Q: What does r2SCAN give for SrZn3Sn2 [C2/m, #12]?
A: The 3d orbital population per Zn atom (occupied states) is 10, the Zn 3d-band center vs. E_F (occupied states) is -7.74 eV, the 5s orbital population per Sn atom (occupied states) is 1.7, the Sn 5s-band center vs. E_F (occupied states) is -7.79 eV, the 5p orbital population per Sn atom (occupied states) is 3.9 and the Sn 5p-band center vs. E_F (occupied states) is -2.79 eV.

Task: estimate the r2SCAN result for Mg2NiPdAs2 [Ibam, #72].
Answer: magnitude of C_Q(Ni) 13.0 MHz, position of the highest-frequency peak in the nickel NQR spectrum 7.28 MHz, arsenic electric field gradient (V_zz) -8.19 ×10²¹ V/m², (V_xx − V_yy)/V_zz at the As site 0.01, magnitude of C_Q(As) 61.6 MHz and position of the highest-frequency peak in the arsenic NQR spectrum 30.8 MHz